## AlZn2RbAs2Se (space group P42/mmc, #131)
r2SCAN+rVV10 results
formation enthalpy: -0.65 eV per atom

## Nb3Sc2Si4 (space group Pnma, #62)
r2SCAN meta-GGA results
formation enthalpy: -0.87 eV per atom

## BiMnSrF (space group P4/nmm, #129)
r2SCAN meta-GGA results
formation enthalpy: -1.92 eV per atom

## SnTiS3 (space group P-31m, #162)
r2SCAN+rVV10 results
formation enthalpy: -0.96 eV per atom

## TiO2 (space group I4/mmm, #139)
r2SCAN meta-GGA results
formation enthalpy: -3.30 eV per atom
experiment: TiO2 (phase not stated): formation enthalpy = -945.4 kJ/mol

## CoSrLiO3 (space group P4/mmm, #123)
r2SCAN+U results
formation enthalpy: -1.76 eV per atom

## Zr3ScN5 (space group Cm, #8)
r2SCAN meta-GGA results
formation enthalpy: -1.83 eV per atom

## Mn2FeAs (space group Cmcm)
r2SCAN meta-GGA results
formation enthalpy: -0.23 eV per atom

## Cs2PSe5 (space group P-1, #2)
r2SCAN+rVV10 results
formation enthalpy: -0.78 eV per atom

## Al2CdSeS3 (space group R-3m, #166)
GGA-PBE results
formation enthalpy: -0.91 eV per atom

## KClF4 (space group I4/mcm, #140)
r2SCAN+rVV10 results
formation enthalpy: -1.60 eV per atom

## Mn2O3 (space group C2/c, #15)
r2SCAN+U results
formation enthalpy: -1.96 eV per atom
experiment: Mn2O3 (phase not stated): formation enthalpy = -957.3 kJ/mol (298 K)